Computed values

- Pb3GeSi6 (R3m), on the lattice of Sn3GeSi6: LAK computed band gap 0.00 eV
- P2 Ru2 Ti1 (I4/mmm, No. 139): hybrid DFT (HSE06) computed band gap 0.00 eV
- Sn2Ge7Si (Cm): r2SCAN+SOC volume 24.7 Å³/atom
- Cu1 Rh2 Zn1 (I4̄m2, No. 119), cell parameters taken from IrRh₂Zn: DFT (PBEsol) magnetic moment 0.13 μB/atom
- Ca1 Mn1 O6 Si2 (R3̄, No. 148): LC-ωPBE computed band gap 8.87 eV
- wolframite-type nickel(II) molybdate (P2/c, No. 13), ε_[100] = -1.2%, uniaxial: hybrid DFT (HSE06) (remark: not the ground state) volume 10.5 Å³/atom
- Ga1 Mg4 Zn3 (P4/mmm, No. 123): DFT (PBEsol) formation energy -0.08 eV/atom
- strontium zincate (SrZnO₂) (P3₁21, No. 152): DFT (r2SCAN) static dielectric constant 14.3
- Sc1 Si1 Y1 (I4/mmm, No. 139): MACE-MPA-0 (machine-learned potential) elastic constant C44 49.46 GPa, Poisson's ratio (Hill average) 0.222, longitudinal speed of sound in a polycrystal 5.923 km/s, transverse speed of sound in a polycrystal 3.542 km/s, elastic Debye temperature 411.2 K
- Fe1 Ga5 Hf1 (P4/mmm, No. 123), ε_[100] = -1.2%, uniaxial: MS-B86bl volume 15.6 Å³/atom
- Al2 Li1 Na1 O4 (R3̄m, No. 166), superlattice with 2/2 periodicity: DFT (r2SCAN) formation energy -2.94 eV/atom
- As3 La6 P1 (Cm, No. 8), ε_[100] = +0.5%, uniaxial: SevenNet-0 (machine-learned potential) energy relative to the unstrained cell 0.071 meV/atom, uniaxial stress, positive in tension 0.141 GPa